Computed values

When Mo2Cr2CN3 (space group P3m1) is calculated with r2SCAN, the electronic DOS in a window of about ±0.4 eV centered on the Fermi energy is 0.482 states/eV per atom.

When CoNiSi4 (space group R-3m) is calculated with PBEsol, the electronic DOS in a window of about ±0.4 eV centered on the Fermi energy is 0.202 states/eV per atom.

When ordered Si3.5Ge0.5C3 (space group No. 160) (at 3 GPa) is calculated with rev-vdW-DF2, the electronic DOS in a window of about ±0.4 eV centered on the Fermi energy is 0.124 states/eV per atom.

We ran PBE+D3(BJ) on Zr2WMoS8 (space group No. 156) (+1.5% uniaxial strain along [1-100], other dimensions held) (remark: doubtful) and found that its electronic DOS in a window of about ±0.4 eV centered on the Fermi energy is 0.159 states/eV per atom.

We ran r2SCAN+rVV10 on IrTe2 (space group Pa-3) and found that its electronic DOS in a window of about ±0.4 eV centered on the Fermi energy is 0.637 states/eV per atom.

We ran LDA on Ta4SnSe10 (space group R3m) (+2.4% biaxial strain in the (0001) plane, other dimensions held) (remark: doubtful) and found that its electronic DOS in a window of about ±0.4 eV centered on the Fermi energy is 0.647 states/eV per atom.

We ran PBEsol on rhodium ditelluride (space group No. 205) and found that its electronic DOS in a window of about ±0.4 eV centered on the Fermi energy is 0.631 states/eV per atom.

When Pd5Al3 (space group No. 55) (-1.5% biaxial strain in the (010) plane) is calculated with PBEsol, the electronic DOS in a window of about ±0.4 eV centered on the Fermi energy is 0.295 states/eV per atom, the strain energy is 6.219 meV atom⁻¹ and the mean in-plane stress σ∥ (positive = tensile) is -4.762 GPa.

We ran PBE on Cu2Cd5 (space group No. 194) (+1.5% uniaxial strain along [0001]) and found that its electronic DOS in a window of about ±0.4 eV centered on the Fermi energy is 0.261 states/eV per atom.

When ScAuGe (space group No. 129) is calculated with PBE, the electronic DOS in a window of about ±0.4 eV centered on the Fermi energy is 0.504 states/eV per atom and the ΔE relative to the F-43m configuration is 324.1 meV atom⁻¹.

When In4Ga2As3Sb3 (space group No. 38) is calculated with PBEsol, the electronic DOS in a window of about ±0.4 eV centered on the Fermi energy is 0.313 states/eV per atom.

We ran PBEsol on Nb3CS2 (space group No. 164) and found that its electronic DOS in a window of about ±0.4 eV centered on the Fermi energy is 0.712 states/eV per atom.

We ran r2SCAN on MoAl5 (space group No. 167) and found that its electronic DOS in a window of about ±0.4 eV centered on the Fermi energy is 0.241 states/eV per atom.

When FeNi2O4 (space group No. 227) (-1.5% biaxial strain in the (001) plane) is calculated with LDA (VWN) (remark: doubtful), the electronic DOS in a window of about ±0.4 eV centered on the Fermi energy is 0.750 states/eV per atom.

When PbTaCSn (space group No. 156) is calculated with r2SCAN, the electronic DOS in a window of about ±0.4 eV centered on the Fermi energy is 0.513 states/eV per atom.

We ran PBE+D3(BJ) on AlB5P6 (space group No. 38) and found that its electronic DOS in a window of about ±0.4 eV centered on the Fermi energy is 0.061 states/eV per atom.